thermal ALD of NiAl on Al-terminated NiAl(100) from Ni(CH2CHCH2)2, then Al(CH3)3, doses: 10 Pa for 2 s then 100 Pa for 10 s, with 5 s purges by a mean-field microkinetic model on optB88-vdW//rev-vdW-DF2 (worse than guessing on published processes) (remark: this model missed its lab check; growth from the precursor alone may be false; the model has no sink for the precursor's carbon, so any that stays limits growth; no growth of NiAl, with solid C favoured; that may be false, as this functional puts deposition too far uphill) -> net areal density of Al atoms added per cycle at 100 °C 0.00 atoms/nm², net areal density of Ni atoms added per cycle at 100 °C 0.00 atoms/nm², net areal density of Al atoms added per cycle at 200 °C 0.015 atoms/nm², net areal density of Ni atoms added per cycle at 200 °C 0.014 atoms/nm²
AB-type thermal ALD process for RuAl (A = RuF5, B = AlH3(N(CH3)3)) on RuAl(100) with Al termination, doses: 10 Pa for 2 s then 100 Pa for 10 s, with 5 s purges by a mean-field microkinetic model on r2SCAN+rVV10//rev-vdW-DF2 (worse than guessing on published processes) (remark: this model missed its lab check; some by-products' volatility is assumed; saturation is unsure, as dense layers rebuild the surface; no growth of RuAl, with solid AlF3 favoured; that may be false, as this functional puts deposition too far uphill) -> net areal density of Al atoms added per cycle at 100 °C 0.00 atoms/nm², net areal density of Ru atoms added per cycle at 100 °C 0.00 atoms/nm²